Simulation summary

## In3GaS4, sheet
PBE+D3(BJ) results
remark: doubtful: the cell and its end members may not have kept one structure
ΔE_mix vs. isostructural 2D InS and 2D GaS: 15.62 meV atom⁻¹

## ordered In0.25Ga0.75S, atomically thin sheet
GGA-PBEsol results
remark: doubtful: the cell and its end members may not have kept one structure
ΔE_mix vs. isostructural 2D InS and 2D GaS: 14.26 meV atom⁻¹